First-principles data

Compound; Space group; Case; Functional; Result
Si4GeC3; P-43m; neutral Si self-interstitial, 32-atom cell, μ_i = μ_i(pure element); PET-OMAD-S (machine-learned potential); formation energy E_f 2.7 eV
TiCo; Pm-3m; (1 1 0)-oriented surface, 8.3 Å thick film; DFT-PBEsol; WF 4.2 eV